DFT results

Compound  Symmetry  Functional  Mixing enthalpy with respect to I4/mmm Rb2PdH4 and I4/mmm Cs2PdH4 [meV atom⁻¹]
CsRbPdH4  No. 119  RPA@r2SCAN  8.781